Simulation summary

Calculations on a Ga atom (neighbours O at 1.82, 1.85 and 1.86 Å; nearest metal Zn at 3.05 Å; 3.14 Å from the defect) with the most spin in its sphere at an O vacancy (charge +1; the missing O was bonded to 2 In and 1 Ga; nearest metals In at 2.4 Å, In at 2.5 Å, Ga at 3.1 Å, Ga at 3.1 Å and In at 3.5 Å) in low-density amorphous InGaZnO4 (5.24 g/cm³) with DFT (r2SCAN) (remark: a learned potential made the glass; this form is never the stable one in HSE06) yield an atomic s spin population ρ_s in the PAW sphere of 0.100 electrons, a l = 1 projected spin population in the atom's PAW augmentation sphere of 0.103 electrons and a d-orbital spin population in the atom's PAW sphere of 0.009 electrons.